First-principles data

We ran GGA-PBEsol on the (100) surface of Cd3Zn2S5 (C2) (8.9 Å film) and found that its electron affinity (EA) is 4.7 eV.

When a (110) slab of orthorhombic Si2GeSn (Fmm2, No. 42) (H-passivated thin film, t = 13.0 Å) is calculated with HSE, the electron affinity (EA) is 3.7 eV.

We ran TASK on a (001) slab of cubic NbNa3Se4 (I-43m, No. 217) (slab thickness = 14.7 Å) and found that its electron affinity (EA) is 4.0 eV.

We ran HSE on a (100) slab of orthorhombic barium trisulfide (Aea2, No. 41) (slab thickness = 13.7 Å) and found that its electron affinity (EA) is 2.7 eV.

When a (110) slab of tetragonal AuRbC2 (P4/mmm, No. 123) (slab thickness = 15.8 Å) is calculated with r²SCAN, the electron affinity (EA) is 2.6 eV.

We ran AM05 on a (101) slab of scheelite lutetium orthovanadate (slab thickness = 9.0 Å) and found that its electron affinity (EA) is 2.9 eV.

When a (001) slab of tetragonal CoCaF4 (I4_1/a, No. 88) (slab thickness = 10.9 Å) is calculated with HISS, the electron affinity (EA) is 2.0 eV.

We ran vdW-DF2 on a (100) slab of monoclinic bismuth oxyselenide (C2/c, No. 15) (slab thickness = 16.5 Å) and found that its electron affinity (EA) is 3.1 eV.

When a (001) film of CsAuTe (about 14 Å thick, with Rb for the outermost Cs) is calculated with HSE12s, the electron affinity (EA) is 2.5 eV.

We ran r²SCAN on the (010) surface of Sr2HfPbO6 (P21/c) (11.8 Å film) and found that its electron affinity (EA) is 4.1 eV.

When a (010) slab of monoclinic Sn5GeSe6 (C2/m, No. 12) (slab thickness = 12.5 Å) is calculated with r²SCAN, the electron affinity (EA) is 3.8 eV.

When a freestanding sheet of monoclinic Mg2BrI3 (Pm, No. 6) (layer number N = 1) is calculated with r2SCAN+D3(BJ), the electron affinity (EA) is 2.4 eV.